With HSE06 on r2SCAN geometries, we obtain for an In atom (bonded to 6 O; 3.93 Å from the defect) at an O vacancy (charge 0; the missing O was bonded to 1 In, 1 Ga and 2 Zn; nearest metals Ga at 1.5 Å, In at 1.9 Å, Zn at 2.2 Å, Zn at 2.5 Å and In at 3.5 Å) in a-InGaZnO4 obtained at a quenching rate of 270 K ps⁻¹ (remark: such values missed their lab check, which had only other elements; a learned potential made the glass) a ¹¹⁵In quadrupolar coupling constant C_Q of 157 MHz.